With harmonic transition-state theory on RPBE//rev-vdW-DF2, we obtain for the reaction C2H5* + O* → C2H4* + OH* on Ru(10-15) a log10(kf/s⁻¹) at 200 °C, per site at unit coverages of 0.3, a log10(kf/s⁻¹) at 300 °C, per site at unit coverages of 2.6, a log10(kf/s⁻¹) at 400 °C, per site at unit coverages of 4.2 and a log10 of the backward rate constant in site⁻¹ s⁻¹ at 300 °C and unit coverages of 1.2.
Calculations on Mo(acac)2* → Mo(acac)* + acac* on Mo(110) (acac: acetylacetonate) with harmonic transition-state theory on r2SCAN+rVV10//rev-vdW-DF2 (remark: the same calculation in rev-vdW-DF2 missed its lab check on barriers; only an estimate, as no saddle converged) yield a lg(k_fwd/s⁻¹) at 200 °C of -8.2, a lg(k_fwd/s⁻¹) at 300 °C of -4.4, a lg(k_fwd/s⁻¹) at 400 °C of -1.7 and a log10 of the backward rate constant in site⁻¹ s⁻¹ at 300 °C and unit coverages of -0.9.